First-principles data

C-doped BP (F-43m, 3.12% of P sites substituted, 1.3×10²¹ cm⁻³), periodically repeated neutral dopants, lattice constants fixed at the undoped r2SCAN values, no SOC
functional: HSE06 on r2SCAN geometries
remark: not checked against measurements
Fermi energy below the valence band edge for jellium doping of the pure host to the same hole density: 0.365 eV

pristine (-111) facet of m-ZrO2, surface Zr atom (bonded to 6 O, and to O of the adsorbate; 1.3 Å below the adsorbate-free surface's top heavy atom) beside intact adsorbed CO2, adsorption density 0.75 nm⁻²
functional: PBEsol ΔSCF on r2SCAN+rVV10 geometries
remark: its lab check passed, but had no case like this; less sure for a transition metal in a compound
Zr 3d5/2 binding energy shift relative to the substrate peak: 0.07 eV

tetragonal (P42/nmc) Hf0.5Zr0.5O2 doped with 12.5 at.% Ti (cation basis), +2% biaxial strain relative to the polar phase's (111) plane, lowest-energy orientation for this phase, one Hf14Zr14Ti4O64 SQS cell
functional: r2SCAN+rVV10
remark: the tetragonal cell is distorted, and is tetragonal only on average
average Bader charge per Ti atom: 2.35 e
average Bader charge per Hf atom: 2.73 e
average Bader charge per Zr atom: 2.70 e
average Bader charge per O atom: -1.33 e

amorphous InGaZnO4 capped with amorphous Al2O3, O atom (bonded to 3 Al at 1.77 to 1.87 Å; 4.3 Å from the defect's centre; 4.6 Å into the amorphous Al2O3 from the interface) at an O vacancy (charge 0; 0.4 Å into the amorphous Al2O3 from the interface) in a stack
functional: HSE06 ΔSCF
remark: atoms' shifts narrowly missed their lab check; one small model of the interface; includes a wider rearrangement of the stack
core-level shift (CLS) of O 1s from its mean binding energy inside the pristine (defect-free) amorphous Al2O3: -0.79 eV

low-cristobalite SiO2(101) (single-silanol coverage: 4.9 nm⁻²), band of the O-H stretch of weakly hydrogen-bonded OH bonded to Si (mixed with the O-H stretch of weakly hydrogen-bonded OH bonded to Hf and Si; one mode per cell) at the reacting site after the step O-HfBr3* + H → O-HfBr2* + HBr (earlier: HfBr4 binds at O-H and loses Br as HBr), cell area 1.6 nm²
functional: rev-vdW-DF2
remark: the product may have lower forms
⟨d⟩ of the stretching bonds: 0.984 Å

the gas-phase reaction Ru(chd)(CO)2 + Si(OH)(NH2)3 → RuH(OSi(NH2)3)(chd)(CO)2, second reactant: a molecular model of a silanol on nitride; surface modeled: silicon nitride; chd: 1,3-cyclohexadiene
functional: PW6B95-D3(BJ)//ωB97X-D3(BJ)
remark: not checked against measurements; the new group bends back onto the metal, which a surface may not allow
H(products) − H(reactants) at 298 K: -54.3 kJ/mol

amorphous In-Ga-Zn-O (In:Ga:Zn = 3:1:1), O atom (bonded to 2 In, 1 Ga and 1 Zn at 1.96 to 2.28 Å), undefected host, quenched structure no. 8
functional: HSE06 on r2SCAN geometries
remark: such values missed their lab check; a learned potential made the glass
¹⁷O C_Q: -1.28 MHz

zinc blende GaN co-doped with 12.5% Sr and 12.5% Sn on the cation sites, 0 GPa, Ga36Sr6Sn6N48 quasirandom supercell, single configuration
functional: HSE06 on r2SCAN+rVV10 geometries
remark: not checked against measurements
highest occupied level relative to that of the wurtzite phase, aligned at the anions: -0.26 eV
conduction-band offset relative to the wurtzite phase, aligned at the anions: -0.03 eV

a Si dangling bond (backed by three C) with added SH near the interface of Al2O3 on 4H-SiC(0001), 0.9 Å into the 4H-SiC from interface 1, the Si face, (0001), of 4H-SiC against Al2O3
functional: HSE06 hybrid DFT
remark: one site in one model; a metastable level; a lower structure may be missing; the passivant also bonds to other atoms; the passivant doesn't stay bonded at the defect; the defect moves or rebonds away from this site; a nearby site is lower; a lower state of another sort isn't counted; its depth differs with its charge; this method missed its lab check
(+1/0) charge transition level above the VBM of 4H-SiC: 0.61 eV

scission of the Si-N bond of SiF3-NHSi(NH2)3 (a Si3N4 model cluster) by HF2⁻ in aqueous solution, 3 additional explicit water molecules, 1 M etchant, associative mechanism
functional: ωB97M-V/SMD//B3LYP-D4
remark: this method missed its lab check; another path, with a much lower barrier, may be taken instead; ωB97M-V's Si-N barriers are far below those from measured etch rates
gas-phase electronic contribution to the activation free energy at 25 °C: -1.6 kJ/mol
continuum solvation contribution to the Gibbs energy of activation at 25 °C: 54.1 kJ/mol
zero-point energy contribution to the Gibbs free energy of activation at 25 °C: -7.4 kJ/mol
thermal correction to ΔH‡ at 25 °C (ZPE not included): 0.3 kJ/mol
−TΔS contribution to ΔG‡ at 25 °C: -2.4 kJ/mol

the reactant complex of the gas-phase protolysis ReCl5 + (CH3)3CNH2 → Re((CH3)3CNH)Cl4 + HCl, triplet
functional: PW6B95-D3(BJ)//ωB97X-D3(BJ) (ωB97X-V for some structures)
remark: not checked against measurements; strong spin-orbit coupling is left out
ΔH(298 K) relative to separated reactants: -124.7 kJ/mol

β-Si3N4(0001) functionalized with OH at 6.0/nm² and NH at 6.0/nm², band of the Si-O stretch of O bonded to Hf and Si (mixed with the Hf-O stretch of O bonded to Hf and Si; one mode per cell) at the reacting site after the step O-H* + HfCl4 → O-HfCl3* + HCl, cell area 1.5 nm²
functional: DFT (PBEsol)
remark: such values missed their lab check in r2SCAN+rVV10; the product may have lower forms
harmonic frequency: 988 cm^-1

cubic wolfram (W) (Im-3m, #229), free-standing 4.94 nm thick (110) film, 22-atomic-layer-thick film
functional: RPBE on rescaled r2SCAN geometries
remark: not checked against measurements
energy ΔE above the bulk crystalline phase (T = 0 K): 0.128 eV atom⁻¹
(E − E_bulk)/A at 0 K (A the nominal surface area): 3.11 J/m²

zincite (zinc(II) oxide), pair made of a Sn dopant on a Zn site and a Zn vacancy defect, global-minimum configuration found for each charge state
functional: HSE06 hybrid DFT
remark: not checked against measurements
relaxation volume at charge +1, Fermi level at the top of the valence band: 10.7 Å^3
charge-state +1 relaxation volume, Fermi level pinned to the conduction band edge: 13.2 Å^3
change in formation energy per unit tensile biaxial strain in the (001) plane for charge state +1 with the Fermi level at the valence band maximum: -211 meV/%
dE_f/dε for uniaxial stress ∥ [100] (ε > 0 in tension, q = +1, E_F = E_VBM, min. over orientations): -61 meV/%
max. dE_f/dε over orientations (uniaxial stress ∥ [100], tensile ε > 0, q = +1, E_F = E_VBM): -58 meV/%

post-reactive complex for GeH2Cl2 + AlH3 → GeH3Cl + AlH2Cl (ligand exchange, gas phase), in the singlet electronic state
functional: ωB97X-D3(BJ)
Al-Cl internuclear distance for the bond formed in going from reactants to products: 2.14 Å
Mayer bond order (MBO) of the Al–Cl bond created during the reaction: 1.02

amorphous ternary oxide containing indium and gallium in a mole ratio of 1 to 5, O atom (bonded to 1 In and 2 Ga; 2.27 Å from the defect) at an O vacancy holding two H (charge +2; as one H on metal and a hydroxyl; the missing O was bonded to 3 Ga; nearest metals Ga at 1.9 Å, Ga at 2.2 Å, Ga at 2.3 Å, In at 3.5 Å and Ga at 3.7 Å)
functional: LAK on r2SCAN geometries
remark: such values missed their lab check; a learned potential made the glass
¹⁷O C_Q: 5.32 MHz